First-principles data

r²SCAN+U run on Li4Ni3O16Sn2Ti3 (P1) finished: total spin mag. moment incl. SO coupling = 4.00 μB per formula unit
r²SCAN+U run on Ba4O12U3Y (C2/m) finished: total spin mag. moment incl. SO coupling = 4.73 μB per formula unit